Computed values

Calculations on PbZrO2Se (space group P4mm) (-2% biaxial strain in the (100) plane) with LDA yield a mean atomic volume of 18.4 Å³ per atom.